According to r2SCAN+rVV10, Zn(OH)2·3H2O in Cc has an E_form of -1.13 eV atom⁻¹.